Zr3AgAl3Si2 [P-62m] by optB86b-vdW => mean density of states in a window of roughly ±0.2 eV centred on EF 0.645 states/eV per atom
Na2Ag3F4Br [Cm] by HSE06 => heat of formation -1.6 eV/atom